Simulation summary

ordered In0.2Ga0.6Al0.2As (space group C2) (ordered C2 structure with 40% unlike-atom pairs) was studied in GGA-PBEsol, where its configurational energy relative to the ordered Imm2 structure containing 40% unlike pairs equals -2.656 meV per atom.